According to DFT (PBEsol), the point defect V_Zn[0] in rhombohedral CdZnIn4O8 in R3m (supercell of 56 atoms) has a theoretical largest spacing between adjacent energy levels near the Fermi level of 0.517 eV and a theoretical highest occupied to lowest unoccupied eigenvalue gap of 0.000 eV.

According to DFT (PBEsol), the point defect In_Si in monoclinic Cu2ZnSiS4 in Pc (sublattice concentration 1/4) has a theoretical largest spacing between adjacent energy levels near the Fermi level of 1.403 eV and a theoretical highest occupied to lowest unoccupied eigenvalue gap of 0.000 eV. Experimentally, undoped Cu2ZnSiS4 (α, orthorhombic) has a band gap of 3.04 eV.

According to GW (G0W0@PBE), InGaAl2P4 in Pmm2 has a theoretical largest spacing between adjacent energy levels near the Fermi level of 1.849 eV and a theoretical highest occupied to lowest unoccupied eigenvalue gap of 1.849 eV.

According to HSE06 hybrid DFT, tetragonal RbCuO in I4/mmm has a theoretical largest spacing between adjacent energy levels near the Fermi level of 2.775 eV and a theoretical highest occupied to lowest unoccupied eigenvalue gap of 2.775 eV.

At the HSE06 hybrid DFT level, the point defect Hf_Lu in LuAG (Lu3Al5O12) (sublattice concentration 1/12) shows a theoretical largest spacing between adjacent energy levels near the Fermi level of 5.172 eV, a theoretical highest occupied to lowest unoccupied eigenvalue gap of 1.359 eV, a M_tot per cell of 1 Bohr magnetons and a largest local magnetic moment (spin contribution) of 0.398 Bohr magnetons. Measurements on undoped Lu3Al5O12 (garnet, Ia-3d) find a band gap of 7.0 eV.

According to HSE06 hybrid DFT, the point defect Bi_Hf in orthorhombic SrPbHf2O6 in Amm2 (sublattice concentration 1/6) has a theoretical largest spacing between adjacent energy levels near the Fermi level of 2.016 eV, a theoretical highest occupied to lowest unoccupied eigenvalue gap of 0.845 eV, a M_tot per cell of 1 Bohr magnetons and a largest local magnetic moment (spin contribution) of 0.174 Bohr magnetons.

At the DFT (PBEsol) level, Ge3As2P in C2/m shows a theoretical largest spacing between adjacent energy levels near the Fermi level of 0.374 eV and a theoretical highest occupied to lowest unoccupied eigenvalue gap of 0.374 eV.

According to rVV10, the point defect P_S (site 2 of 3) in monoclinic Ge2S3Se in Cm (16.7% P substitution) has a theoretical largest spacing between adjacent energy levels near the Fermi level of 0.273 eV and a theoretical highest occupied to lowest unoccupied eigenvalue gap of 0.273 eV.